Simulation summary

rev-vdW-DF2 run on 5-layer stack of BN in Ab Ca Ab Ba Ac stacking, sites lettered from the bottom, anions in capitals (remark: not checked against measurements) finished: out-of-plane distance between the interfacial atomic planes of layers 1 and 2 from the bottom = 3.269 Å, out-of-plane distance between the interfacial atomic planes of layers 2 and 3 from the bottom = 3.259 Å, out-of-plane distance between the interfacial atomic planes of layers 3 and 4 from the bottom = 3.275 Å, out-of-plane distance between the interfacial atomic planes of layers 4 and 5 from the bottom = 3.269 Å
optB86b-vdW run on 5-layer stack of WS2 in AbA BcB AbA BcB CaC stacking, sites lettered from the bottom, anions in capitals (remark: not checked against measurements) finished: out-of-plane distance between the interfacial atomic planes of layers 1 and 2 from the bottom = 3.067 Å, out-of-plane distance between the interfacial atomic planes of layers 2 and 3 from the bottom = 3.066 Å, out-of-plane distance between the interfacial atomic planes of layers 3 and 4 from the bottom = 3.066 Å, out-of-plane distance between the interfacial atomic planes of layers 4 and 5 from the bottom = 3.067 Å